At the HSE06 on r2SCAN geometries level, an O atom (bonded to 2 In and 2 Zn; 3.07 Å from the defect) at an O vacancy holding one H (charge -1; as H on metal; the missing O was bonded to 1 Ga and 3 Zn; nearest metals Zn at 1.7 Å, Ga at 2.1 Å, Zn at 2.5 Å, Zn at 2.8 Å and In at 2.8 Å) in a-In–Ga–Zn–O with cation ratio In:Ga:Zn = 2:1:2 (remark: such values missed their lab check; a learned potential made the glass; it may ionize in a larger cell; metals trap two of the electrons, and in HSE06 such forms are almost never as stable as charge +1) shows a C_Q (e²qQ/h) of ¹⁷O of 3.83 MHz.

According to r2SCAN meta-GGA, S trapped at a vacancy of O in tetragonal IrO2 (space group No. 136) (S adjacent to 3 Ir and 1 O) has a net Bader charge of sulfur of -0.09 e and a Bader atomic volume of sulfur of 14.4 Å³.

At the HISS level, the complex formed by a Hf vacancy defect and an O vacancy defect in monoclinic HfO2 (space group No. 14) (3-coordinate O site, mean O–Hf bond length 2.08 Å, spin-only moments 1 μB (charge +1) and 0 μB (charge 0)) (remark: the host also self-traps holes; from an extrapolated curve; such barriers missed their lab check, and real ones can be far lower) shows a height of the crossing point above the initial-state minimum in the configuration coordinate diagram, hole capture at q = 0 of 0.01 eV.

At the PBEsol ΔSCF on r2SCAN+rVV10 geometries level, a C atom (bonded to H, 2 C and In; one of 3 alike) of intact adsorbed InCp on bare Cu(111) (coverage 1.14 per nm²) (remark: its lab check passed, but had no case like this; a charge-transfer final state, so the main line may lie higher) shows an EB(C 1s) (EF = 0, calibrated to one experimental line) of 284.51 eV.

According to r2SCAN on HSE06 geometries, the complex formed by a substitutional Be impurity at the Ga site and an As vacancy defect in GaAs (charge -1, spin 1/2, about Cs symmetry, nucleus: Be with 3 As at 2.20 to 2.21 Å, part of the defect, 4.31 Å from the atom with the most spin) (remark: this charge is never the stable one) has a ⁹Be Fermi contact parameter of -0.12 MHz, a ⁹Be anisotropic hyperfine parameter b (A∥ = a + 2b) of -0.08 MHz, a quadrupole interaction constant eQV_zz/h for ⁹Be of 1.65 MHz and a ∫(ρ↑ − ρ↓) dV over the atom's Voronoi cell of 0.002 electrons.

At the ωB97M-V//ωB97X-D3(BJ) level, gaseous Mo(CH3)2Cl3 shows a spin multiplicity of the ground state of 2.

At the HSE06 hybrid DFT level, a substitutional S atom in cubic diamond (C) (spin magnetic moments of 0 and 1 μB in charge states 0 and -1, respectively) (remark: such values missed their lab check) shows a spectral width of the emission at T = 0 K (h⁺ capture, initial q = -1) of 0.31 eV.

According to HSE06 hybrid DFT, interstitial O near the interface of orthorhombic HfO2(100) on amorphous SiO2 (1.2 Å into the amorphous SiO2 from interface 1, bonded to 2 O at charge +2, bonded to 1 Hf + 1 Si at charge -2) (remark: one site in one model) has a net magnetic moment (spin only) in charge state 0 of 0.00 μ_B, a closest-neighbor bond length of the O atom, to another O, charge state 0 of 1.440 Å and an intrinsic atomic orbital (IAO) partial charge of O in charge state 0 of -0.45 e.

According to r2SCAN+rVV10//rev-vdW-DF2, solid Mg(C14H29OSi2)2 (C14H29OSi2 has SMILES C[Si](C)(C)[CH-]C=C(CC1CCCO1)[Si](C)(C)C) (molecular crystal, space group Pccn, 4 formula units per primitive cell) (remark: the same calculation in rev-vdW-DF2 missed its lab check on differences between like compounds) has a sublimation energy excluding zero-point and thermal contributions of 175.4 kJ/mol and a sublimation enthalpy at 298 K, estimated as the static lattice energy magnitude minus 2RT of 170.4 kJ/mol.

At the B3LYP-D4/C-PCM level, the fourth transition state in the aqueous cleavage of the Si-N bond of Si(NH2)2(OH)-NH2 (a cluster model of silicon nitride) by acid hydrolysis with H3O⁺ (3 further explicit waters, etchant at 1 mol/L, associative path; at this point: Si-N breaks) shows a Si–N(leaving group) distance of 2.934 Å and an imaginary frequency (absolute value) of 126 cm⁻¹.

According to rev-vdW-DF2, gaseous Hg2I4 in the saturated vapor over solid HgI2 (layered structure, space group P42/nmc, 8 formula units per primitive cell) (remark: this method missed its lab check on differences between like compounds; melting and decomposition are ignored; this functional's sublimation energies depend on the pseudopotentials) has a mole fraction x at the 1 Torr vapor-pressure temperature of 2.2e-05.

According to HSE06 hybrid DFT, interstitial N in 2H-MoTe2 (space group P63/mmc) (remark: a lower state may be missing; this method missed its lab check) has an upper limit of the stable charge-state range of 1 e and a q_min (lowest stable charge state) of -1 e.